Computed values

At the r2SCAN meta-GGA level, K2US4 in I4/mmm, #139 shows an enthalpy of formation of -1.48 eV atom⁻¹.
According to r²SCAN+rVV10, ErCl$_3$ in No. 12 has an enthalpy of formation of -2.67 eV atom⁻¹. In experiments on ErCl3 (monoclinic AlCl3 type, C2/m), the formation enthalpy is -995 kJ/mol (298 K, calorimetry).
According to DFT (PBEsol), Li$_3$NiIr$_5$Zn in No. 8 has an enthalpy of formation of -0.14 eV atom⁻¹.
According to r2SCAN meta-GGA, Be4S5 in C2/c has an enthalpy of formation of -0.98 eV atom⁻¹.